Computed values

We ran r2SCAN+rVV10 on Ni(111)/SrO-terminated SrTiO3(001) and found that its equilibrium interface separation deq is 2.37 Å.
We ran HSE06 with r2SCAN's spin-orbit shift on a ZrSe2/PtSSe heterobilayer and found that its theoretical band gap of PtSSe is 2.11 eV and its theoretical band gap of ZrSe2 is 1.08 eV.
When a-Y0.8In0.2O1.5/4H-SiC is calculated with r2SCAN with hybrid band edges (remark: a learned potential made the glass), the hole tunneling barrier is 2.31 eV.
We ran r2SCAN+rVV10 with HSE06 band edges on Mn2Au(001)/CdTe(100) (remark: this method failed a lab check: a barrier's change between two metals on one substrate) and found that its φBn is 0.348 eV and its φBp is 0.944 eV.
We ran r2SCAN+rVV10 on TaS2(0001) on top of LaYO3(110), coincidence cell 2 (remark: this method failed a lab check: work of separation) and found that its W_sep is 0.411 J m-2.
When ScSi(010)/ZnGeAs2(110) is calculated with r2SCAN+rVV10 with HSE06 band edges (remark: this method failed a lab check: a barrier's change between two metals on one substrate), the φBn is 0.726 eV and the φBp is 0.295 eV.
We ran r2SCAN+rVV10 on P-62m Pd2Si(10-10) on Cmce BaB2Se6(001) (remark: this method failed a lab check: work of separation) and found that its W_sep is 0.779 J m-2.
When Ti2O(0001) on top of SrMg2As2(10-11), coincidence cell 3 is calculated with r2SCAN+rVV10, the closest atomic contact across the interface is 2.47 Å and the interface dipole potential is 2.38 eV.